DFT results

Crystal, Symmetry, Case, Method, Surface energy [J/m²]
(001)-oriented Sr3Ni2Ga3 surface, "C2/m, #12", no spin, r2SCAN meta-GGA, 0.68